Q: What does rev-vdW-DF2 give for O diffusion from a deeper to a shallower site at Al/Rh-terminated RhAl(110) (the most weakly bound atom of an adsorbed layer of 10.6 O atoms/nm² (8 per cell), with the others left on the surface, from its most stable site 2.15 to 4.3 Å deep to that up to 2.15 Å deep) (remark: not checked against measurements; the layer reconstructs the surface, and other reconstructions may be lower; a whole plane shifted sideways, so it may depend on the slab's size)?
A: The kinetic prefactor (300 °C) is 5.9e+12 s⁻¹.

Task: estimate the rev-vdW-DF2 result for near-surface Cl diffusion into the Si-terminated C54-TiSi2(111) slab (axes a < b < c, 1.5 Cl atoms/nm², from its most stable site on the surface to that 2.15 to 4.3 Å deep) (remark: not checked against measurements; the clean surface is partly reconstructed; the saddle leads to a state with a displaced host atom).
Answer: kinetic prefactor (300 °C) 1.4e+12 s⁻¹